Relaxed structures from a DFT study of S on As's site at the Al core of the 90° Shockley partial in AlAs (F-43m)

They can include metastable forms and reference structures, such as a clean host or a free molecule. Learned potentials proposed many of the starting structures, and made any amorphous part.

The defect in the dipole's cell (Al288As287S, charge -1), relaxed in r2SCAN:
576
Lattice="19.6482 -19.728 0.0167 22.0094 19.728 -0.0284 0 0 16.0645" pbc="T T T"
Al 17.999 -12.734 0.01
As 10.982 -10.279 0.017
As 17.976 -10.271 0.01
Al 20.298 -9.449 0.011
As 20.34 -6.99 0.013
As 27.229 -6.998 0.012
Al 15.715 -6.156 0.004
Al 22.661 -6.159 0.012
Al 29.538 -6.202 0.028
Al 8.608 -6.123 0.013
As 29.589 -3.756 0.034
As 8.516 -3.659 0.013
As 15.85 -3.698 0.003
As 22.783 -3.702 0.016
Al 3.812 -2.866 0.007
Al 18.213 -2.876 0.009
Al 25.105 -2.857 0.003
As 18.574 -0.433 0.004
As 25.427 -0.411 0.009
Al 1.102 0.414 0.004
Al 7.931 0.398 0.034
Al 20.896 0.417 -0.004
As 28.19 2.835 0.011
As 35.474 2.836 0.006
As 21.19 2.87 0.006
Al 23.526 3.705 0.006
Al 16.68 3.752 0.003
As 30.639 6.085 0.023
As 16.751 6.192 0.008
As 23.634 6.169 0.005
Al 32.972 6.949 -0.009
Al 19.05 6.999 0.003
Al 25.966 6.987 0.009
As 12.154 9.434 -0.01
As 19.066 9.451 0.001
As 25.998 9.454 0
Al 14.46 10.227 0.021
Al 21.367 10.282 -0.006
Al 28.327 10.275 0.004
As 21.323 12.741 -0.017
As 28.299 12.746 -0.01
Al 16.721 13.489 -0.01
Al 23.629 13.566 -0.017
Al 18.884 16.827 -0.024
As 3.445 -0.415 0.067
Al 30.594 3.58 0.06
As 14.431 12.667 0.052
Al 31.901 -3.028 0.186
Al 13.974 0.608 0.255
As 32.405 -0.619 0.655
Al 11.647 0.604 1.358
As 34.72 -0.613 1.731
As 12.255 -3.575 1.859
As 10.962 2.929 1.929
As 16.99 -16.842 2.003
Al 19.298 -16.014 2.011
As 19.177 -13.557 2.013
As 26.069 -13.524 1.992
Al 14.468 -12.769 2.016
Al 21.485 -12.735 2.015
As 14.471 -10.283 2.014
As 21.454 -10.278 2.014
As 28.338 -10.269 2.004
Al 16.808 -9.453 2.02
Al 23.762 -9.451 2.014
Al 30.655 -9.514 2.015
Al 9.823 -9.405 2.027
As 30.644 -7.088 2.019
As 16.853 -6.983 2.026
As 23.792 -6.996 2.016
As 9.838 -6.905 2.019
Al 19.192 -6.164 2.024
Al 26.1 -6.173 2.016
Al 12.189 -6.064 1.952
As 5.032 -3.668 2.023
As 19.323 -3.703 2.033
As 26.188 -3.718 2.015
Al 35.142 -3.034 1.992
Al 21.665 -2.865 2.023
Al 28.499 -2.917 2.025
Al 14.701 -2.82 1.992
As 28.762 -0.458 1.96
As 21.967 -0.413 2.03
Al 17.542 0.403 2.043
Al 24.304 0.435 1.999
Al 39.357 0.433 1.974
As 4.228 2.87 1.996
As 17.758 2.863 2.012
As 24.671 2.883 2.021
Al 34.182 3.576 2.002
Al 20.065 3.699 2.018
Al 27.045 3.684 2.018
Al 6.483 3.761 1.961
Al 13.231 3.798 1.978
As 34.139 6.08 1.996
As 13.294 6.232 2.01
As 20.176 6.159 2.013
As 27.129 6.157 2.02
Al 29.482 6.949 2.032
Al 8.714 7.026 1.968
Al 15.607 6.986 2.015
Al 22.487 6.996 2.012
As 15.614 9.426 2.023
As 29.511 9.444 2.013
As 22.521 9.46 2.005
Al 17.911 10.25 2.011
Al 24.838 10.289 2.006
As 17.873 12.7 2.005
As 24.81 12.756 1.996
Al 20.16 13.544 1.996
Al 27.13 13.592 2
As 20.049 16.001 1.979
Al 22.331 16.846 1.98
As 22.022 19.304 1.988
Al 32.938 -6.306 2.104
Al 7.356 -2.793 2.059
As 15.264 -0.424 2.07
Al 4.646 0.423 2.053
As 31.747 2.765 2.12
As 32.892 -3.878 2.221
As 7.027 -0.339 2.174
Al 31.022 0.388 2.401
As 11.788 -0.39 3.674
Al 35.744 0.41 3.825
Al 11.198 -2.763 3.93
As 38.135 -0.421 3.903
Al 27.693 0.406 3.945
As 20.449 -16.851 4.022
Al 22.743 -16.02 4.028
As 15.677 -13.568 4.018
As 22.632 -13.566 4.024
Al 18.003 -12.744 4.021
Al 24.926 -12.738 4.019
As 10.986 -10.273 4.031
As 17.981 -10.281 4.022
As 24.888 -10.291 4.022
Al 20.303 -9.457 4.024
Al 27.189 -9.484 4.016
Al 13.311 -9.405 4.013
As 27.185 -7.05 4.024
As 20.345 -6.998 4.026
As 13.334 -6.911 3.994
Al 29.503 -6.332 4.027
Al 22.664 -6.167 4.025
Al 15.695 -6.126 4.032
Al 8.681 -6.01 4.033
As 29.482 -3.918 4.015
As 36.289 -3.773 4.017
As 15.796 -3.658 4.045
As 22.785 -3.709 4.027
As 8.711 -3.49 4.04
Al 3.796 -2.875 4.024
Al 18.183 -2.858 4.039
Al 25.104 -2.875 4.022
As 3.457 -0.42 4.019
As 25.38 -0.419 4.017
Al 1.138 0.424 4.002
Al 14.086 0.39 4.045
As 28.2 2.84 4.046
As 14.316 2.863 3.972
As 21.192 2.875 4.031
As 35.457 2.856 3.984
As 7.561 3.014 4.001
Al 16.62 3.68 4.014
Al 23.525 3.714 4.026
Al 37.798 3.696 3.976
Al 9.86 3.791 3.957
As 16.722 6.136 4.019
As 9.858 6.233 3.965
As 23.641 6.18 4.023
Al 12.158 7.022 4.013
Al 19.027 6.967 4.02
Al 25.973 7.005 4.022
Al 32.982 6.958 4.009
As 19.056 9.422 4.015
As 12.151 9.453 4.021
As 26.018 9.479 4.014
Al 14.47 10.204 4.038
Al 21.357 10.265 4.014
Al 28.351 10.319 4.013
As 21.32 12.725 4.004
As 28.358 12.81 4.003
Al 16.725 13.501 4.016
Al 23.623 13.556 4.003
As 23.505 16.015 3.99
Al 18.883 16.851 3.97
As 18.551 -0.414 4.104
Al 20.888 0.421 4.064
Al 30.617 3.616 4.12
As 30.641 6.107 4.065
As 14.455 12.633 4.067
Al 31.702 -3.051 4.219
Al 8.046 0.614 4.272
As 31.176 -0.632 4.726
Al 10.365 0.602 5.382
As 28.898 -0.612 5.819
As 34.842 -0.483 5.857
Al 39.301 0.417 5.929
As 10.973 2.936 5.942
As 16.965 -16.853 6.02
Al 19.284 -16.027 6.033
As 19.167 -13.567 6.034
As 26.066 -13.522 6.043
Al 14.508 -12.727 6.027
Al 21.478 -12.744 6.034
As 14.49 -10.253 6.017
As 21.446 -10.286 6.036
As 28.339 -10.27 6.025
Al 23.754 -9.46 6.032
Al 30.651 -9.494 6.048
Al 9.825 -9.402 6.039
Al 16.824 -9.442 6.029
As 16.869 -6.979 6.026
As 23.78 -7.008 6.038
As 9.837 -6.904 6.04
Al 19.206 -6.162 6.034
Al 26.09 -6.203 6.037
Al 12.187 -6.064 6.024
As 26.161 -3.755 6.038
As 5.009 -3.699 6.025
As 19.342 -3.705 6.034
As 12.246 -3.575 6.025
Al 28.477 -3.032 6.02
Al 21.685 -2.868 6.041
Al 35.129 -2.946 6.004
Al 7.321 -2.81 6.032
Al 24.35 0.438 6.044
As 4.218 2.877 6.031
As 17.729 2.862 6.036
As 24.67 2.889 6.037
Al 13.262 3.731 5.988
Al 20.051 3.691 6.036
Al 27.03 3.701 6.033
Al 34.272 3.689 6.028
Al 6.483 3.762 6.04
As 13.288 6.181 6.008
As 20.167 6.154 6.033
As 27.127 6.17 6.033
As 34.194 6.16 6.014
Al 8.717 7.019 5.981
Al 15.598 6.962 6.028
Al 22.482 6.988 6.031
Al 29.47 6.988 6.049
As 15.616 9.401 6.038
As 22.516 9.451 6.025
As 29.506 9.47 6.027
Al 17.911 10.235 6.022
Al 24.834 10.276 6.023
As 17.881 12.684 6.012
As 24.8 12.74 6.012
Al 20.16 13.552 6.007
Al 27.119 13.57 6.008
As 20.044 16.015 5.983
Al 22.328 16.856 5.993
As 22.012 19.317 5.97
As 30.641 -7.062 6.057
Al 32.949 -6.306 6.082
As 32.916 -3.874 6.136
Al 14.662 -2.797 6.073
As 6.75 -0.406 6.106
As 22.028 -0.419 6.052
Al 4.477 0.415 6.066
Al 17.368 0.415 6.097
As 31.942 2.831 6.128
As 14.977 -0.349 6.199
Al 32.614 0.438 6.368
As 10.223 -0.409 7.682
Al 35.956 0.384 7.844
Al 10.838 -2.793 7.94
Al 9.883 3.783 7.949
As 15.677 -13.562 8.039
As 22.633 -13.561 8.048
Al 17.999 -12.736 8.042
Al 24.922 -12.708 8.039
As 10.988 -10.264 8.05
As 17.978 -10.271 8.042
As 24.903 -10.259 8.046
Al 13.323 -9.43 8.032
Al 20.3 -9.447 8.043
Al 27.209 -9.442 8.031
As 13.367 -6.953 8.011
As 20.347 -6.986 8.047
As 27.231 -6.994 8.046
Al 15.72 -6.15 8.038
Al 22.669 -6.156 8.048
As 36.285 -3.801 7.993
As 15.855 -3.693 8.036
Al 3.811 -2.864 8.041
Al 18.22 -2.871 8.049
As 18.585 -0.428 8.047
As 25.566 -0.414 7.985
As 38.27 -0.436 7.963
Al 1.089 0.414 8.049
Al 27.958 0.415 7.987
As 35.469 2.825 8.019
As 7.634 2.88 8.039
As 21.193 2.872 8.044
As 28.242 2.863 8.013
As 14.38 3.017 8.033
Al 23.528 3.707 8.049
Al 37.787 3.698 8.01
Al 16.673 3.756 8.047
As 30.647 6.129 8.047
As 9.854 6.22 7.986
As 16.748 6.195 8.046
As 23.635 6.169 8.042
Al 12.162 6.996 8.016
Al 19.047 7.003 8.041
Al 25.968 6.983 8.048
Al 32.987 6.969 8.028
As 12.15 9.431 8.032
As 19.063 9.454 8.039
As 25.999 9.451 8.035
Al 14.466 10.197 8.043
Al 21.365 10.284 8.031
Al 28.326 10.277 8.041
As 21.321 12.744 8.022
As 28.298 12.747 8.025
Al 16.723 13.482 8.012
Al 23.628 13.569 8.019
As 23.512 16.029 8.007
Al 18.884 16.828 7.993
As 20.447 -16.853 8.052
Al 22.744 -16.018 8.054
Al 29.545 -6.204 8.064
Al 8.607 -6.122 8.053
As 8.514 -3.658 8.06
As 22.806 -3.695 8.051
As 29.604 -3.746 8.061
Al 25.137 -2.86 8.054
As 3.433 -0.414 8.103
Al 7.938 0.4 8.065
Al 20.914 0.417 8.051
Al 30.636 3.644 8.093
As 14.446 12.628 8.062
Al 31.932 -3.029 8.196
Al 13.97 0.616 8.294
As 32.484 -0.623 8.583
Al 11.646 0.591 9.4
As 34.781 -0.628 9.72
As 12.259 -3.576 9.895
As 16.965 -16.852 10.042
Al 19.272 -16.018 10.049
As 19.167 -13.559 10.05
As 26.077 -13.529 10.049
Al 14.469 -12.77 10.049
Al 21.473 -12.728 10.048
As 14.475 -10.283 10.045
As 21.454 -10.272 10.049
As 28.333 -10.263 10.039
Al 12.193 -6.065 9.988
Al 35.14 -3.054 10.013
Al 14.706 -2.822 10.025
Al 24.435 0.415 10.036
Al 39.291 0.416 10.014
As 10.928 2.917 9.963
As 17.76 2.866 10.049
As 24.701 2.874 10.044
Al 34.171 3.568 10.033
Al 6.496 3.766 10.007
Al 13.213 3.794 10.024
As 27.144 6.141 10.048
As 34.146 6.076 10.024
As 13.285 6.226 10.044
As 20.176 6.163 10.048
Al 8.718 7.035 9.985
Al 22.489 6.998 10.049
As 29.514 9.446 10.048
As 22.522 9.463 10.04
Al 17.902 10.256 10.046
Al 24.84 10.291 10.04
As 17.86 12.707 10.041
As 24.812 12.76 10.03
Al 20.148 13.55 10.029
Al 27.134 13.598 10.034
As 20.029 16.007 10.013
Al 22.313 16.848 10.012
As 21.975 19.302 10.015
Al 16.81 -9.451 10.052
Al 30.646 -9.499 10.053
Al 9.827 -9.406 10.065
Al 23.761 -9.436 10.05
As 30.632 -7.07 10.07
As 16.861 -6.98 10.058
As 23.803 -6.983 10.054
As 9.842 -6.907 10.055
Al 32.948 -6.352 10.102
Al 19.201 -6.159 10.057
Al 26.115 -6.156 10.055
As 5.037 -3.656 10.059
As 19.345 -3.697 10.065
As 26.229 -3.701 10.061
Al 21.693 -2.859 10.061
Al 28.551 -2.895 10.085
Al 7.361 -2.778 10.107
As 15.259 -0.423 10.105
As 22.057 -0.411 10.051
As 28.862 -0.443 10.056
Al 4.623 0.416 10.091
Al 17.539 0.405 10.079
As 31.749 2.801 10.12
As 4.252 2.871 10.064
Al 20.068 3.703 10.054
Al 27.076 3.661 10.064
Al 15.6 6.985 10.053
Al 29.489 6.953 10.075
As 15.607 9.424 10.062
As 32.917 -3.954 10.186
As 7.018 -0.303 10.219
Al 31.151 0.39 10.339
As 11.779 -0.39 11.718
Al 35.599 0.336 11.915
Al 13.312 -9.41 12.046
As 13.338 -6.916 12.027
Al 11.204 -2.769 11.967
As 3.426 -0.426 12.046
As 38.074 -0.421 11.956
Al 1.102 0.416 12.029
As 35.412 2.81 12.022
As 14.313 2.86 12.006
S 7.578 3.056 12.041
Al 16.619 3.684 12.047
Al 37.75 3.664 12.013
Al 9.872 3.793 11.982
As 9.83 6.223 11.995
As 23.649 6.172 12.049
Al 32.986 6.943 12.045
Al 12.148 7.011 12.045
Al 25.982 6.995 12.05
As 19.051 9.428 12.048
As 26.022 9.473 12.043
Al 21.353 10.269 12.046
Al 28.354 10.315 12.049
As 21.311 12.729 12.036
As 28.359 12.809 12.036
Al 23.616 13.556 12.034
As 23.492 16.015 12.021
Al 18.859 16.866 12.008
As 20.436 -16.853 12.054
Al 22.722 -16.006 12.061
As 15.662 -13.59 12.052
As 22.627 -13.553 12.057
Al 17.985 -12.751 12.055
Al 24.918 -12.714 12.052
As 10.99 -10.284 12.064
As 17.976 -10.285 12.055
As 24.899 -10.267 12.056
Al 20.298 -9.453 12.057
Al 27.202 -9.447 12.051
As 20.352 -6.993 12.059
As 27.217 -7.007 12.063
Al 22.673 -6.153 12.062
Al 29.524 -6.215 12.076
Al 15.698 -6.129 12.063
Al 8.683 -6.016 12.066
As 29.561 -3.785 12.102
As 36.265 -3.764 12.066
As 15.804 -3.661 12.074
As 22.817 -3.697 12.064
As 8.717 -3.49 12.073
Al 3.784 -2.878 12.055
Al 18.191 -2.858 12.065
Al 25.147 -2.855 12.081
As 32.285 -0.62 12.139
As 18.573 -0.415 12.121
As 25.506 -0.413 12.071
Al 14.084 0.387 12.081
Al 20.919 0.416 12.071
As 28.219 2.831 12.091
As 21.207 2.872 12.055
Al 23.544 3.703 12.054
As 16.718 6.142 12.057
As 30.648 6.095 12.099
Al 19.025 6.971 12.053
As 12.138 9.445 12.053
Al 14.458 10.208 12.077
As 14.438 12.637 12.106
Al 16.706 13.512 12.053
Al 31.841 -2.96 12.161
Al 27.891 0.358 12.184
Al 30.619 3.596 12.157
Al 8.067 0.632 12.294
Al 10.386 0.639 13.42
As 14.483 -10.269 14.05
Al 39.275 0.405 13.96
As 4.237 2.872 14.029
As 10.955 2.967 13.976
Al 13.267 3.742 14.015
As 13.286 6.187 14.04
Al 8.723 7.03 14.025
Al 24.836 10.277 14.05
As 17.87 12.691 14.047
As 24.802 12.742 14.039
Al 20.151 13.556 14.04
Al 27.121 13.573 14.039
As 20.03 16.017 14.017
Al 22.316 16.856 14.026
As 21.996 19.315 14.008
As 16.946 -16.86 14.051
Al 19.261 -16.029 14.06
As 19.161 -13.566 14.064
As 26.077 -13.531 14.051
Al 14.489 -12.747 14.059
Al 21.469 -12.734 14.067
As 21.449 -10.276 14.067
As 28.341 -10.261 14.055
Al 30.651 -9.475 14.076
Al 9.826 -9.412 14.07
Al 16.817 -9.45 14.061
Al 23.756 -9.437 14.063
As 16.866 -6.986 14.058
As 23.799 -6.984 14.07
As 30.642 -7.043 14.085
As 9.84 -6.912 14.07
Al 32.943 -6.263 14.124
Al 19.203 -6.165 14.064
Al 26.112 -6.155 14.072
Al 12.189 -6.071 14.055
As 5.012 -3.692 14.053
As 19.341 -3.708 14.061
As 26.233 -3.708 14.087
As 12.252 -3.579 14.056
Al 21.683 -2.869 14.064
Al 35.124 -2.907 14.071
Al 7.324 -2.802 14.053
Al 14.668 -2.802 14.101
Al 28.532 -2.807 14.096
As 29.123 -0.454 14.12
As 34.865 -0.458 14.069
As 6.751 -0.38 14.11
As 22.027 -0.422 14.068
Al 4.463 0.403 14.084
Al 17.377 0.412 14.113
Al 24.355 0.424 14.055
As 17.738 2.859 14.059
As 24.678 2.88 14.067
Al 34.228 3.63 14.066
Al 20.059 3.688 14.057
Al 27.042 3.697 14.074
Al 6.487 3.763 14.064
As 34.179 6.119 14.052
As 20.171 6.152 14.058
As 27.129 6.168 14.065
Al 15.596 6.974 14.064
Al 22.487 6.986 14.055
Al 29.476 6.969 14.085
As 15.607 9.416 14.08
As 22.518 9.45 14.051
As 29.509 9.457 14.061
Al 17.906 10.243 14.055
As 32.905 -3.837 14.178
As 14.986 -0.354 14.224
As 31.897 2.759 14.168
Al 32.435 0.312 14.325
As 10.216 -0.4 15.696
Al 27.791 0.37 15.942
As 13.364 -6.962 16.042
As 36.284 -3.799 16.045
Al 10.84 -2.789 15.963
As 38.303 -0.437 16.034
Al 36.004 0.404 15.977
As 7.637 2.878 16.022
Al 37.787 3.707 16.045
Al 9.883 3.793 16.008
As 9.855 6.228 16.025
As 23.513 16.027 16.033
As 20.447 -16.854 16.059
Al 22.743 -16.02 16.07
As 15.677 -13.557 16.071
As 22.634 -13.562 16.068
Al 24.922 -12.709 16.064
As 24.903 -10.261 16.063
Al 13.316 -9.44 16.062
Al 27.208 -9.443 16.066
As 14.387 3.01 16.051
Al 12.166 7 16.051
